DFT results

## Sn2SSe3 in Pmn21, two-dimensional crystal, 2 layers
r²SCAN+rVV10 results
remark: doubtful
IP: 6.28 eV